DFT results

Formula	Symmetry	System	Theory	Remark	Result	experimental value
monoclinic lanthanum(III) tungstate	C2/c, no. 15	chromium replacing tungsten (Cr_W) (4-fold site), site fraction 1/6	BLYP	-	theoretical maximum bandgap in the neighbourhood of the Fermi energy 2.981 eV; theoretical E_LUMO − E_HOMO 2.981 eV	-
tetragonal CdHgMg2Se4	I-42m, no. 121	-	HSE06 hybrid DFT	-	theoretical maximum bandgap in the neighbourhood of the Fermi energy 1.964 eV; theoretical E_LUMO − E_HOMO 1.964 eV	-
hexagonal delafossite CuO2Y	-	cobalt replacing copper (Co_Cu), site fraction 1/8	MS1	-	theoretical maximum bandgap in the neighbourhood of the Fermi energy 1.653 eV; theoretical E_LUMO − E_HOMO 1.653 eV	undoped CuO2Y (phase not stated): optical gap 3.5 eV
anatase titanium dioxide	I4_1/amd, no. 141	niobium replacing titanium (Nb_Ti), biaxial ε∥ = -1% on (001), 25% Nb	DFT (PBEsol)	-	theoretical maximum bandgap in the neighbourhood of the Fermi energy 2.571 eV; theoretical E_LUMO − E_HOMO 0.000 eV	undoped TiO2 (anatase, I41/amd): band gap 3.3 eV (approximate value)
BaLa2MnS5	I4/mcm	Lu substituting for La, 1 in 8	B1WC	not the ground state	theoretical maximum bandgap in the neighbourhood of the Fermi energy 1.619 eV; theoretical E_LUMO − E_HOMO 1.619 eV; cell spin magnetic moment 20 Bohr magnetons; highest spin magnetic moment among all atomic sites 4.172 Bohr magnetons	-
rhombohedral CsH3Mg	R-3m, no. 166	-	mBJ	-	theoretical maximum bandgap in the neighbourhood of the Fermi energy 4.593 eV; theoretical E_LUMO − E_HOMO 4.593 eV	-
rhombohedral Ba2LaO6Ta	R-3, no. 148	zirconium replacing lanthanum (Zr_La), site fraction 1/4	DD-RSH-CAM	-	theoretical maximum bandgap in the neighbourhood of the Fermi energy 5.175 eV; theoretical E_LUMO − E_HOMO 0.000 eV	-
monoclinic Pb5SnTe6	P2/m, no. 10	selenium replacing tellurium (Se_Te) (site 2 of 4), site fraction 1/12	HSE06 hybrid DFT	doubtful: the cells may differ in a second way, such as a distortion that only some of them made, so their differences needn't come from the stated change	theoretical maximum bandgap in the neighbourhood of the Fermi energy 0.931 eV; theoretical E_LUMO − E_HOMO 0.931 eV	-
rhombohedral BiCl6InK2	R3, no. 146	neutral interstitial potassium (K_i), 30-atom supercell	HSE06 hybrid DFT	-	theoretical maximum bandgap in the neighbourhood of the Fermi energy 2.194 eV; theoretical E_LUMO − E_HOMO 0.000 eV; cell spin magnetic moment 1 Bohr magnetons; highest spin magnetic moment among all atomic sites 0.435 Bohr magnetons	-
cubic cesium manganese chloride	-	neutral chlorine vacancy (V_Cl), 40-atom supercell	HSE06 hybrid DFT	-	theoretical maximum bandgap in the neighbourhood of the Fermi energy 3.785 eV; theoretical E_LUMO − E_HOMO 0.389 eV; cell spin magnetic moment 1 Bohr magnetons; highest spin magnetic moment among all atomic sites 4.561 Bohr magnetons	-
hexagonal BaPdTe	P6_3/mmc, no. 194	-	HISS	-	theoretical maximum bandgap in the neighbourhood of the Fermi energy 0.871 eV; theoretical E_LUMO − E_HOMO 0.871 eV	-
orthorhombic C2HfSi	Pmc2_1, no. 26	neutral silicon vacancy (V_Si), 32-atom supercell	CAM-B3LYP	-	theoretical maximum bandgap in the neighbourhood of the Fermi energy 3.712 eV; theoretical E_LUMO − E_HOMO 3.712 eV	-